{"compound": "Co(iPr-amd)2 adsorbed on Co/Si-terminated CoSi(100)", "system": "iPr-amd: N,N'-diisopropylacetamidinate", "method": "rev-vdW-DF2", "remark": "this method missed its lab check; close to its periodic image, so may depend on the cell's size", "adsorption energy (negative if bound) [eV]": -4.35, "formation energy (against Co(s), CH4(g), NH3(g) and H2(g)) [eV]": 10.91}
{"compound": "bare α-Al2O3(0001)", "system": "surface Al atom (bonded to 3 O, and to Cl of the adsorbate; 0.4 Å above the adsorbate-free surface's top heavy atom; one of 3 alike) beside intact adsorbed TiCl4, coverage 0.73 per nm²", "method": "r2SCAN+rVV10", "remark": "partly dissociated, with a bond stretched by over 18%", "shortest bond length Al-O [Å]": 1.70, "longest bond length Al-O [Å]": 1.82, "bond length Al-Cl (to the adsorbate) [Å]": 2.24}
{"compound": "W at the Σ7 (321) symmetric tilt boundary with a [-111] tilt axis in bcc molybdenum", "system": "taking the place of molybdenum atoms, 5.38 solute atoms per square nanometre", "method": "LAK + Landauer transport", "remark": "the same calculation in r2SCAN missed its lab check on pure metals' clean boundaries; the solute hardly binds there; the solute's site lies off the boundary plane; may not be converged", "specific resistance added to the clean boundary's [fΩ m²]": 0.050, "specific resistance [fΩ m²]": 0.852, "mean electron reflection probability [%]": 49.4, "Landauer conductance per area [×10¹⁵ S/m²]": 0.5800}
{"compound": "isolated Fe⁰–Zr⁰ atom pair", "system": "putative electronic ground state", "method": "scalar-relativistic r2SCAN", "highest occupied orbital energy (0.25 Å apart) [eV]": -4.98, "highest occupied orbital energy (0.3 Å apart) [eV]": -5.55, "highest occupied orbital energy (0.35 Å apart) [eV]": -5.54, "highest occupied orbital energy (0.4 Å apart) [eV]": -5.41, "highest occupied orbital energy (0.45 Å apart) [eV]": -3.65, "highest occupied orbital energy (0.5 Å apart) [eV]": -3.92}
{"compound": "wurtzite-structure Al0.75Sc0.25N with 8.33% of its cation sites occupied by B", "system": "(0001) epitaxial film, biaxial strain of -3%, alloy modelled by one Al32Sc12B4N48 SQS, spatially uniform P reversal passing through hexagonal BN-like layers", "method": "HSE06 on r2SCAN+rVV10 geometries", "remark": "not checked against measurements", "switching barrier [meV per formula unit]": 339.9}
{"compound": "GaAs(110) (clean surface)", "system": "C atom (in C2H5; bonded to 3 H and C) of reacted ZnEt2 (split into C2H5Zn (on As) and C2H5 (on Ga)), 0.74 nm⁻² coverage", "method": "r2SCAN ΔSCF on r2SCAN+rVV10 geometries", "remark": "its lab check passed, but had no case like this; other products may be lower", "core-level C 1s binding energy (from the vacuum level of the adsorbate-free surface, calibrated to one measured line) [eV]": 289.31}
{"compound": "perovskite SrTiO3 with 3 Ba for Sr in 4 formula units", "system": "lowest arrangement found, (111) film clamped to the lattice of SrRuO3, space group Pm, pseudocubic axes a ≤ b ≤ c", "method": "LDA", "remark": "the same calculation in r2SCAN+rVV10 missed its lab check; for one orientation of the dopants; the cell is polar, so this may be a frozen ferroelectric's response; r2SCAN+rVV10 missed a lab check of how strain shifts anatase's soft mode; omits the quantum motion that keeps real SrTiO3 non-polar", "soft-mode frequency along a [cm-1]": 99, "soft-mode frequency along b [cm-1]": 94, "soft-mode frequency along c [cm-1]": 94, "soft-mode share of the ionic permittivity along a": 0.74, "soft-mode share of the ionic permittivity along b": 0.16, "soft-mode share of the ionic permittivity along c": 0.16}
{"compound": "polar Pca2₁ phase of HfO2 with 6.25 cat.% Sc and compensating vacancies on 1.56% of O sites", "system": "(001) layer under equibiaxial strain of -3%, one Hf30Sc2O63 special quasi-random cell, domain-wall-free switching with interchange of spacer and polar sublayers", "method": "r²SCAN", "remark": "the same calculation in r2SCAN+rVV10 missed its lab check; real films switch at far lower fields", "intrinsic coercive field from the path's steepest slope (forward) [MV/cm]": 16.4, "intrinsic coercive field from the path's steepest slope (backward) [MV/cm]": 15.5}
{"compound": "initially bare anatase TiO2(101), after replacing 3.4 O per nm² by S", "system": "surface unit cell of 1.16 nm²", "method": "rev-vdW-DF2//r2SCAN+rVV10", "shift of the vacuum level from the unmodified surface (against the potential deep in the slab) [eV]": 0.50}
{"compound": "a-ZrO2/a-Al2O3 interface with a nearby oxygen vacancy", "system": "d = 2.0 Å from interface 2 into a-Al2O3, first shell 3 Al / 1 Zr", "method": "TASK", "remark": "one site in one model; a metastable level in HSE06; includes a wider rearrangement of the stack; not converged with the cell's size; a lower structure may be missing; the same calculation in HSE06 missed its lab check", "transition level above valence band of amorphous ZrO2 (+2/+1) [eV]": 4.26}
{"compound": "HfO2 in the tetragonal P42/nmc structure with Ba replacing 6.25% of the cations, charge-balanced by vacancies on 3.12% of the O sites", "system": "fully relaxed, single Hf30Ba2O62 SQS", "method": "r2SCAN+rVV10", "remark": "this method missed its lab check; the tetragonal cell is distorted, and is tetragonal only on average", "mean static permittivity (at fixed strain)": 26.6, "lowest principal static permittivity (at fixed strain)": 22.5, "middle principal static permittivity (at fixed strain)": 26.7, "highest principal static permittivity (at fixed strain)": 30.6}
{"compound": "bare, distorted (100) surface of cubic TaN", "system": "surface N atom (bonded to 4 Ta, and to Si of the adsorbate; 0.3 Å above the adsorbate-free surface's top heavy atom) beside intact adsorbed SiMe2(NMe2)2, 0.65 nm⁻² coverage", "method": "r2SCAN on r2SCAN+rVV10 geometries", "remark": "the thin slab distorts; the surface is metastable, as it has a lower form; partly dissociated, with a bond stretched by over 18%", "Bader charge of N (ground state) [e]": -1.84, "Bader charge of N (with the core hole, counting its charge) [e]": -1.53}
{"compound": "V_O filled by one H in low-density amorphous InGaZnO4 (mass density 5.53 g/cm³)", "method": "HSE06", "remark": "a learned potential made the glass; not checked against measurements", "standard deviation over sites of the lowest single-hop barrier (charge +1, H moves among the metals) [eV]": 0.84, "standard deviation over sites of the lowest single-hop barrier (charge +1, from H on metal to a hydroxyl) [eV]": 0.23}
{"compound": "a Si dangling bond (backed by three Si) near the interface of Si2N2O on Si(001)", "system": "1.0 Å into the Si from interface 2, total charge 0, reaction: Si• + HF → Si-F + H", "method": "r²SCAN", "remark": "one path at one site in one model; a route with other bond changes is lower; the released atom ends up bonded, not free; not checked against measurements", "energy of the transition state relative to the neutral dangling bond alone and HF in the gas [eV]": 1.35}
{"compound": "HF2⁻-induced splitting of Si(OSiH3)2(OH)-OSiH3 (SiO2 model cluster) at its Si–O bond under aqueous conditions", "system": "associative attack at 1 molar etchant, with 3 more water molecules included explicitly", "method": "LC-ωPBE-D3(BJ)/SMD//B3LYP-D4", "remark": "this method missed its lab check", "Gibbs energy of the reactant complex relative to the separated reactants (25 °C) [kJ/mol]": 24.7, "Gibbs energy of the first transition state relative to the separated reactants (Si-F forms and 2 H transfers, 25 °C) [kJ/mol]": 55.1, "Gibbs energy of the first intermediate relative to the separated reactants (adduct, 25 °C) [kJ/mol]": 40.3, "Gibbs energy of the second transition state relative to the separated reactants (H transfer, 25 °C) [kJ/mol]": 48.5, "Gibbs energy of the second intermediate relative to the separated reactants (adduct, 25 °C) [kJ/mol]": 44.1, "Gibbs energy of the third transition state relative to the separated reactants (Si-O breaks, 25 °C) [kJ/mol]": 52.7}
{"compound": "clean (110)-oriented NiAl surface", "system": "reaction HfCl4 → HfCl3* + Cl* at a full inhibitor layer of aniline (bound by aniline → C6H6N* + ½ H2; 4.3 per nm²), A = 0.92 nm², P = 10 Pa", "method": "transition-state theory on optB88-vdW//r2SCAN+rVV10", "remark": "not checked against measurements; the inhibitors move aside, over an unknown barrier; the top may be a constrained point on the way into the layer; with estimated vibrations", "Arrhenius activation energy of the reaction from the adsorbed state (250 °C) [eV]": 1.28, "log10 of the rate constant of the reaction from the adsorbed state in s⁻¹ (250 °C)": 0.2, "log10 of the reverse rate constant in s⁻¹ (250 °C)": 6.8, "log10 of the forward rate per site in s⁻¹, ignoring the reverse reaction (250 °C)": -8.5}
{"compound": "a single Cu adatom on Co(0001) with Sn in a quarter of its top layer", "method": "transition-state theory on RPBE", "remark": "not checked against measurements; the added element's arrangement is assumed", "rate per path of hopping in the easiest direction (25 °C) [s⁻¹]": 360000, "rate per path of hopping in the easiest direction (100 °C) [s⁻¹]": 8.3e+06, "rate per path of hopping in the easiest direction (250 °C) [s⁻¹]": 2.9e+08, "rate per path of hopping in the easiest direction (400 °C) [s⁻¹]": 2.1e+09}
{"compound": "reaction Ru(C2H5)Cp(CO)2* → RuCp(CO)2* + C2H5* on Ru(0001) precovered with 1.9 (Cp) per nm²", "system": "1.59 nm² surface supercell", "method": "harmonic transition-state theory on rev-vdW-DF2", "remark": "this method missed its lab check on clean surfaces' barriers; may be too fast, as any rise to the separated fragments isn't counted", "log10 of the forward rate constant in s⁻¹ (200 °C)": 5.9, "log10 of the forward rate constant in s⁻¹ (300 °C)": 7.1, "log10 of the forward rate constant in s⁻¹ (400 °C)": 8.0, "log10 of the reaction probability per collision from the gas (300 °C, if the layer doesn't block it)": 0.0}
{"compound": "reaction Ti(N(CH3)2)* → Ti(CH3NCH2)* + H* on Si/Ti-terminated Ti5Si3(0001)", "method": "rev-vdW-DF2", "remark": "the program warned about an electronic state", "C-H distance in the transition state (breaking bond) [Å]": 1.39, "magnitude of the transition state's imaginary frequency (rigid slab) [cm-1]": 585, "net Bader charge on the adsorbate in the transition state [e]": 0.25, "zero-point correction to the forward barrier [eV]": -0.10}
{"compound": "amorphous indium gallium zinc oxide with an atomic ratio of In:Ga:Zn = 1:1:2", "system": "Zn atom (neighbours O at 1.91, 1.93, 2.02 and 2.32 Å; nearest metal Zn at 3.11 Å; 4.58 Å from the defect) at an O vacancy (charge +1; the missing O was bonded to 2 Ga and 1 Zn; nearest metals Ga at 1.6 Å, Ga at 2.0 Å, Zn at 2.3 Å, Zn at 3.5 Å and Ga at 3.6 Å)", "method": "r²SCAN", "remark": "a learned potential made the glass; this form is never the stable one in HSE06", "net s spin on the atom (in its PAW sphere) [electrons]": 0.002, "net p spin on the atom (in its PAW sphere) [electrons]": 0.003, "net d spin on the atom (in its PAW sphere) [electrons]": 0.002}
{"compound": "aqueous conversion of [MoO(OH)3(H2O)] (distorted trigonal bipyramidal, doublet) to [MoO(OH)3(H2O)2] (octahedral, doublet)", "system": "balancing H2O in the liquid state", "method": "ωB97M-V/SMD//B3LYP-D4 with no outer waters", "remark": "not checked against measurements", "standard Gibbs energy change at 25 °C [kJ/mol]": 12.3}
{"compound": "surface-bound SiBrN(CH3)2 on silicon-terminated NbSi2(10-12)", "method": "rev-vdW-DF2", "remark": "this method missed its lab check", "formation energy (against CH4(g), NH3(g), SiH4(g), HBr(g) and H2(g)) [eV]": -0.84}
{"compound": "slab model of the monoclinic ZrO2 (-101) surface (P21/c, free-standing, 8 cation layers)", "system": "3 O per face in a 35 Å² surface unit cell, each replaced with 2 F", "method": "PBEsol on r2SCAN+rVV10 geometries", "remark": "not checked against measurements", "surface energy (mean of both faces, relative to the crystal and free HF and H2O at 0 K) [J/m²]": -0.90, "energy relative to the bulk monoclinic (P21/c) phase and free HF and H2O at 0 K [meV per cation]": -248.0, "energy change from the bare film (per O replaced by 2 F, taking up HF and giving off H2O, negative if favorable) [eV]": -1.649, "magnitude of the difference between its faces' vacuum levels [eV]": 0.00}
{"compound": "gaseous SrBr2", "method": "PBE0-D3(BJ)", "dipole moment [D]": 3.68, "HOMO energy [eV]": -7.58, "calculated HOMO-LUMO gap [eV]": 5.38, "zero-point energy [kJ/mol]": 2.6, "standard entropy at 298 K [J/(mol K)]": 328, "harmonic wavenumber of the strongest infrared band [cm-1]": 246}